DFT results

chalcopyrite CuGaSe2 in I-42d (+1.6% uniaxial strain along [100]) was studied in HSE06, where its computed E_g equals 1.34 eV. Experimentally, unstrained CuGaSe2 (chalcopyrite, I-42d) has a band gap of 1.7 eV (direct).
hexagonal InFeO3 (3 GPa) was studied in r2SCAN (remark: not the ground state), where its computed E_g equals 0.18 eV.